Calculated properties

compound; system; functional; shortest nonbonded Si···S distance between adsorbate Si and surface S [Å]; largest Si-F bond length change, adsorbed minus free molecule [Å]
SiF4/freestanding 1L-MoS2 with V_S in the top S plane at a concentration of 1 per 16 sites of that plane; 0.72 intact molecules per nm²; r²SCAN+rVV10; 3.62; 0.004